CdBe2Se3 (010) (space group Fdd2), 17.4 Å thick film; PBEsol; surface energy: 0.42 J/m2
NbGeAs (100) (space group P4/nmm), 10.7 Å thick film; HSE06 (remark: doubtful: it includes the strain energy of another functional's geometry); surface energy: 1.69 J/m2
MoHfN2 (010) (space group Pnma), 7.5 Å thick film; optPBE-vdW (remark: doubtful: it includes the strain energy of another functional's geometry); surface energy: 2.42 J/m2
Ti3TaC2N2 (space group R-3m), (11-20) surface, 4.6 Å film; PBEsol; surface energy: 3.53 J/m2
HgCd2SeTe2 (010) (space group Cm), 6.8 Å thick film; LDA (remark: doubtful: it includes the strain energy of another functional's geometry); surface energy: 0.34 J/m2
Pt2Ni3 (space group I4/mmm), (101) surface, 7.9 Å film; HSE06 (remark: doubtful: it includes the strain energy of another functional's geometry); surface energy: 1.86 J/m2
LaIrRhSb2 (space group P4/nmm), (100) surface, 9.1 Å film; r²SCAN+SOC (remark: doubtful: it includes the strain energy of another functional's geometry); surface energy: 0.91 J/m2
AlZn2Y2 (100) (space group P4/mbm), 6.9 Å thick film; HSE06 (remark: doubtful: it includes the strain energy of another functional's geometry); surface energy: 1.18 J/m2
wolframite-type ScNbO4 (space group P2/c), (110) surface, 11.0 Å film; HSE06; surface energy: 1.44 J/m2
Nb5V (space group C2/m), (100) surface, 9.7 Å film; PBEsol; surface energy: 2.45 J/m2
Pd2Ta (100) (space group Immm), 5.7 Å thick film; PET-MAD-S 1.6 (machine-learned potential); surface energy: 2.38 J/m2
NiPt4V5 (101) (space group P4/mmm), 7.9 Å thick film; HSE06 (remark: doubtful: it includes the strain energy of another functional's geometry); surface energy: 2.75 J/m2